DFT results

Compound; Case; Functional; Remark; s-like net spin within the atom's PAW radius [electrons]; p-orbital spin population in the atom's PAW sphere [electrons]
amorphous InGaZnO4 of low density (4.75 g/cm³); "O atom (neighbours Ga at 1.82 Å (which has 3 O), Zn at 1.95 Å (4 O), In at 2.07 Å (4 O); 2.79 Å from the defect) at an O vacancy (charge +1; the missing O was bonded to 2 In and 1 Ga; nearest metals Ga at 1.7 Å, In at 2.3 Å, In at 2.3 Å, Ga at 3.3 Å and Zn at 3.3 Å)"; HSE06 on r2SCAN geometries; "a learned potential made the glass; this form is never the stable one in HSE06"; 0.009; 0.037